| Compound | Symmetry | experiment | Functional | Result |
|---|---|---|---|---|
| rhombohedral Tl2MgBaCl6 | #148 | - | r²SCAN | mass per unit volume 4.216 g/cm^3; mean distance to the closest neighbouring atom 2.711 Å; length of lattice vector a 7.808 Å; c-axis lattice parameter 17.53 Å; avg. NN distance at the Ba site (6 neighbors) 3.044 Å |
| triclinic Mo8W2NbTa | #2 | - | r²SCAN | mass per unit volume 12.17 g/cm^3; mean distance to the closest neighbouring atom 2.729 Å; length of lattice vector a 5.268 Å; b-axis lattice constant 6.349 Å; c-axis lattice parameter 6.931 Å; average distance between Nb and its 8 nearest neighbours 2.770 Å |
| monoclinic Mg3O2Se | #9 | - | HSE06 | mass per unit volume 3.310 g/cm^3; mean distance to the closest neighbouring atom 2.066 Å; length of lattice vector a 5.998 Å; b-axis lattice constant 10.84 Å; c-axis lattice parameter 5.874 Å; β (conventional cell) 104.9 deg |
| LuTaN2O | Ima2 | - | PBEsol | mass per unit volume 11.06 g/cm^3; mean distance to the closest neighbouring atom 2.067 Å; length of lattice vector a 7.758 Å; b-axis lattice constant 5.511 Å; c-axis lattice parameter 5.619 Å; avg. NN distance at the Lu site (5 neighbors) 2.292 Å |
| rhombohedral Al4In4SbAs7 | #160 | - | r²SCAN | mass per unit volume 4.780 g/cm^3; mean distance to the closest neighbouring atom 2.535 Å; length of lattice vector a 4.200 Å; c-axis lattice parameter 82.79 Å; avg. NN distance at the Sb site (4 neighbors) 2.701 Å |
| Sn2Cd2SeTe3 | R3m | - | r2SCAN+rVV10 | mass per unit volume 6.768 g/cm^3; mean distance to the closest neighbouring atom 3.005 Å; length of lattice vector a 4.333 Å; c-axis lattice parameter 41.83 Å; avg. NN distance at the Cd site (6 neighbors) 2.998 Å |
| Zn2SnO4 | I-42m | Zn2SnO4 (spinel, Fd-3m): density 6.393 g/cm³ (X-ray density) | r²SCAN | mass per unit volume 5.223 g/cm^3; mean distance to the closest neighbouring atom 1.964 Å; length of lattice vector a 4.577 Å; c-axis lattice parameter 9.516 Å; avg. NN distance at the Sn site (4 neighbors) 1.963 Å |
| rhombohedral B7N2P4As | #160 | - | r²SCAN | mass per unit volume 3.459 g/cm^3; mean distance to the closest neighbouring atom 1.814 Å; length of lattice vector a 3.088 Å; c-axis lattice parameter 52.75 Å; average first-shell bond length around the B site 1.882 Å |